| Crystal | Space group | Case | Functional | Remark | Result |
|---|---|---|---|---|---|
| isolated Ga⁰–Au⁰ atom pair | - | lowest-energy state found, with respect to the isolated atoms | scalar-relativistic ωB97M-V | not checked against measurements | interaction energy (1.4 Å apart) 29.95 eV; interaction energy (1.5 Å apart) 17.89 eV; interaction energy (1.6 Å apart) 10.12 eV; interaction energy (1.8 Å apart) 1.912 eV; interaction energy (2 Å apart) -1.393 eV; interaction energy (2.2 Å apart) -2.587 eV |
| electron-impact cracking of ZrCl3Br gas to ZrCl2Br⁺ + Cl + 2e⁻ | - | - | ωB97M-V//ωB97X-D3(BJ) | not checked against measurements | thermochemical threshold energy at 0 K 12.68 eV |
| gas-phase dissociative electron attachment e⁻ + Si(vinyl)F2 → SiF2 + C2H3⁻ | - | - | B2GP-PLYP-D3(BJ)//ωB97X-D3(BJ) | not checked against measurements | thermochemical threshold energy at 0 K 1.55 eV |
| alpha-quartz SiO2 | P3221 | B interstitial (B_i), defect charge -1, C1 point symmetry | HSE06 at r²SCAN's lattice | - | bond length B-O (at the defect) 1.308 Å |
| isolated Ne⁰–Hf⁰ atom pair | - | lowest-energy spin-unrestricted solution found | scalar-relativistic PBE0 | unlike r2SCAN's | net number of unpaired spins (0.9 Å apart) 2; net number of unpaired spins (1 Å apart) 2; net number of unpaired spins (1.1 Å apart) 2; net number of unpaired spins (1.2 Å apart) 2; net number of unpaired spins (1.3 Å apart) 2; net number of unpaired spins (1.4 Å apart) 2 |
| adsorbate-free Rh(111) | - | O atom (bonded to C, and to Rh of the surface) of intact adsorbed CF3COOH, adsorbed at a surface density of 1.01 × 10¹⁴ per cm² | RPBE ΔSCF on r²SCAN+rVV10 geometries | not checked against measurements | core-level O 1s binding-energy shift (relative to O bonded to C in gaseous CF3COOH, after adding the adsorbate-free surface's work function) -4.05 eV |
| gas-phase dissociative electron attachment e⁻ + BCpCl2 → BCl2⁻ + Cp | - | - | B2GP-PLYP-D3(BJ)//ωB97X-D3(BJ) | not checked against measurements | thermochemical threshold energy at 0 K 2.42 eV |
| surface-hydroxylated m-HfO2(-111) (2.3 OH_t and 2.3 OH_br per nm²) | - | Hf atom (in C5H5Hf; bonded to 5 C, and to 3 O of the surface) of the adsorbed product of the step O-H* + (O)2Hf(C5H5)(NMe2)* → (O)3Hf(C5H5)* + HNMe2 (earlier: HfCp(NMe2)3 binds at O-H and loses NMe2 as HNMe2, then the grafted group loses NMe2 as HNMe2 to another O-H), adsorbed at a surface density of 0.76 × 10¹⁴ per cm² | r²SCAN ΔSCF on r²SCAN+rVV10 geometries | its lab check passed, but had no case like this; its calibration, in a metal, may not carry over; the product may have lower forms; less sure for a transition metal in a compound | core-level Hf 4f7/2 binding energy (from the vacuum level of the adsorbate-free surface, calibrated to one measured line) 21.25 eV |